Calculated properties

crystal & case & functional & remark & result \\
\hline
Pm-3m YZn(100) on Pnma PtSi(100) & - & r²SCAN+rVV10 & - & W$_{sep}$ 3.63 J/m^2; minimum interfacial distance 2.73 angstrom; work function difference (YZn minus PtSi) -2.03 eV \\
TlSe (211)/Sc$_{2}$Te$_{3}$ (001) interface & - & r²SCAN+rVV10 with HSE06 band edges & - & VBO (TlSe − Sc$_{2}$Te$_{3}$) -0.18 eV; CBO (TlSe − Sc$_{2}$Te$_{3}$) 0.01 eV \\
P63mc MoN(11-20) on P42/mnm MoO2(101) & - & r²SCAN+rVV10 & - & W$_{sep}$ 3.75 J/m^2; minimum interfacial distance 2.04 angstrom \\
InGaAs$_{2}$–a-AlBO$_{3}$ interface & - & r²SCAN & a learned potential made the glass; this method failed its lab check & insulator mass density ρ 2.265 g cm⁻³; gate dielectric optical permittivity ε$_{opt}$ 2.307 \\
SiGe$_{3}$–a-TaYO$_{4}$ interface & - & r²SCAN & a learned potential made the glass; this method failed its lab check & insulator mass density ρ 6.546 g cm⁻³; gate dielectric optical permittivity ε$_{opt}$ 3.909 \\
MgAs$_{4}$ (100) with a MgO$_{2}$H$_{2}$ (0001) overlayer & - & r²SCAN+rVV10 & - & W$_{sep}$ 0.44 J/m^2; minimum interfacial distance 2.13 angstrom; interface dipole -2.94 eV \\
GaN–a-Ca$_{0.7}$Si$_{0.3}$O$_{0.95}$N$_{0.24}$ interface & - & r²SCAN with hybrid band edges & a learned potential made the glass; this method failed a lab check: barrier for electrons & conduction-band offset ΔE$_{c}$ (Ca$_{0.7}$Si$_{0.3}$O$_{0.95}$N$_{0.24}$ relative to GaN) 1.515 eV \\
1L-WSSe (Se side down)/Au (110) interface & - & r²SCAN+rVV10 with HSE06 band edges & this method failed a lab check: a barrier's change between two contacts, against spectra & Schottky barrier Φ$_{n}$ 0.912 eV; Schottky barrier Φ$_{p}$ 1.018 eV \\
monoclinic ZrO$_{2}$ (110) with a LiNbO$_{3}$ (11$\bar{2}$0) overlayer & - & r²SCAN+rVV10 & - & W$_{sep}$ 2.06 J/m^2; minimum interfacial distance 2.00 angstrom; interface dipole 1.29 eV \\
Pt(110)/β-Ga$_{2}$O$_{3}$(100) interface with Ge on the Ga site & 0.94 × 10¹⁴ atoms per square centimeter & r²SCAN & an idealized interface; this method failed its lab check on Si and Ge & ΔE$_{seg}$ (bulk β-Ga$_{2}$O$_{3}$ → interface) -0.83 eV; n-SBH shift relative to the undoped interface -0.11 eV \\
Os (0001)/corundum-type Al$_{2}$O$_{3}$ (11$\bar{2}$0) & - & r²SCAN+rVV10 & - & interface spacing 1.90 angstrom \\
Fm-3m Th(111) on P63/mmc WS2(0001) & - & r²SCAN+rVV10 & this method failed a lab check: work of separation & W$_{sep}$ 1.12 J/m^2 \\